1. amorphous GaZnO_x (Ga/Zn = 2/1), Ga atom (bonded to 4 O; 2.79 Å from the defect) at interstitial H (charge +1; as a hydroxyl; nearest metals Zn at 2.4 Å, Ga at 2.4 Å, Ga at 2.6 Å, Zn at 2.6 Å and Ga at 2.8 Å): r2SCAN meta-GGA (remark: such values missed their lab check; a learned potential made the glass; includes a lasting rearrangement of the glass) ⁷¹Ga NMR quadrupolar coupling parameter C_Q 17.6 MHz, electric-field-gradient (EFG) asymmetry η 0.51
2. amorphous InGaO_x (In/Ga = 1/2), Ga atom (bonded to 5 O at 1.89 to 1.99 Å), defect-free, melt-quenched sample 6: LAK on r2SCAN geometries (remark: such values missed their lab check; a learned potential made the glass; the sign means little, as η is near 1) ⁷¹Ga NMR quadrupolar coupling parameter C_Q -11.4 MHz
3. amorphous Ga-Zn oxide (Ga:Zn = 5:1), Ga atom (bonded to 4 O; 3.98 Å from the defect) at interstitial H (charge -1; as a hydroxyl; nearest metals Ga at 2.3 Å, Ga at 2.4 Å, Ga at 2.4 Å, Zn at 2.7 Å and Ga at 3.1 Å): HSE06 on r2SCAN geometries (remark: such values missed their lab check; a learned potential made the glass; metals trap two of the electrons; includes a lasting rearrangement of the glass; the sign means little, as η is near 1) ⁷¹Ga NMR quadrupolar coupling parameter C_Q 16.7 MHz
4. amorphous InGaO_x (In/Ga = 1/5), Ga atom (bonded to 5 O; 2.98 Å from the defect) at an O vacancy (charge +2; the missing O was bonded to 3 Ga; nearest metals Ga at 2.0 Å, Ga at 2.0 Å, Ga at 2.3 Å, Ga at 2.8 Å and Ga at 3.0 Å): LAK on r2SCAN geometries (remark: such values missed their lab check; a learned potential made the glass) ⁷¹Ga NMR quadrupolar coupling parameter C_Q -13.3 MHz